Compound & Theory & Remark & Thermochemical threshold at 0 K [eV] \\
\hline
reaction NClBr$_2$(g) + e⁻ → NClBr⁺(g) + Br(g) + 2e⁻ & B2GP-PLYP-D3(BJ)//ωB97X-D3(BJ) & not checked against measurements & 10.82 \\
gas-phase dissociative ionization e⁻ + Si(OEt)2 → Si(OEt)⁺ + OEt + 2 e⁻ & ωB97M-V//ωB97X-D3(BJ) & not checked against measurements; a structure keeps a stray imaginary mode & 10.68 \\
the gas-phase dissociative ionization e⁻ + BH(OMe)2 → BH(OMe)⁺ + OCH3 + 2 e⁻ & B2GP-PLYP-D3(BJ)//ωB97X-D3(BJ) & not checked against measurements & 12.05 \\
the gas-phase ion-pair formation e⁻ + AlCl2(NHMe) → AlCl(NHMe)⁺ + Cl⁻ + e⁻ & PBE0-D3(BJ)//ωB97X-D3(BJ) & not checked against measurements & 8.72 \\